Simulation summary

[DFT-PBE] ErRh₂Si [R3̄m]: K_0 = 161 GPa
[r²SCAN+U] V2O5 [Fdd2]: ΔE_f = -2.2 eV per atom; vs expt.: V2O5 (Pmmn): formation enthalpy = -2.2952 eV/atom (298 K)
[DFT-PBE] LiGd₂AuO₆ [P2₁/c]: net magnetization = 0.0 μ_B/atom
[r²SCAN+U] Na4FeO2F3 [C2/m] (remark: the magnetic order is undecided): largest local moment = 3.95 μB, spontaneous magnetization = 0.51 T, energy of the lowest non-ferromagnetic order relative to the ferromagnetic state = 0.0 meV per magnetic atom